compound	symmetry	functional	result
barium nickel iridium oxide (Ba2NiIrO6)	Fm-3m, #225	r2SCAN+U	formation energy -2.0 eV per atom
sodium thorium sulfide (Na2ThS3)	C2/c, #15	HSEsol	calculated bandgap 3.4 eV